Calculated properties

Sc2TiMnSi2 (space group P-4m2), Cu substituting for Mn, 1 in 4 by SevenNet-l3i5 (machine-learned potential) -> substitution energy 0.16 eV
Cd5S2Se2Te (space group Cm), (010)-oriented surface, slab thickness = 6.4 Å by HSE -> calculated smallest direct gap 2.434 eV
Pt2Cu, (0001) thin film, thickness of about 13 Å, with substitution of the outermost Pt by Au by r²SCAN (remark: doubtful) -> work function 4.96 eV
WRhNi6 (space group I4/mmm), (100)-oriented surface, slab thickness = 9.1 Å by LDA (remark: doubtful: it includes the strain energy of another functional's geometry) -> surface energy 3.14 J/m²
Rb2Sb2Al2O7 (space group P-3m1), H_O (5-fold site), 1/14 substitution by HSE -> calculated widest gap near the Fermi level 2.120 eV, calculated gap between filled and empty levels 1.571 eV, net spin moment of the cell 1 μB, largest spin moment on one atom 0.502 μB
Fe3Co4, (001) thin film, ~10 Å slab cut parallel to {100} of the cubic parent structure, with Pd occupying the outermost Co sites by HISS -> density of states within about 0.2 eV of the Fermi level 0.258 states/eV per atom, spin polarisation near the Fermi level -24.21 %, largest spin moment on one atom 3.553 μB
Sc8P4SeS3 (space group Fmm2) by GGA-PBEsol -> energy of formation -1.81 eV per atom
La2IrIn8 (space group Cmmm), Zr_La, 1/6 substitution by r²SCAN -> density of states within about 0.4 eV of the Fermi level 0.373 states/eV per atom
LuY2FeCo8 (space group R3m) by r²SCAN -> density 8.370 g/cm³, mean distance to the nearest neighbour 2.523 Å, lattice constant a 5.056 Å, lattice constant c 23.66 Å, mean distance from Fe to its 6 nearest neighbours 2.415 Å, mean distance from Co to its 6 nearest neighbours 2.467 Å
ZrFe4Si2 (space group P42/mnm) by GGA-PBEsol -> density of states within about 0.4 eV of the Fermi level 0.939 states/eV per atom, spin polarisation near the Fermi level -3.29 %, largest spin moment on one atom 0.820 μB
α-silver aluminum oxide, substitutional vanadium on the Ag site, 1/7 substitution by r²SCAN -> net spin moment of the cell 3.926 μB, largest spin moment on one atom 2.762 μB
Tl2InN3O6 (space group C2) by vdW-DF -> mean electron mass 1.26 electron masses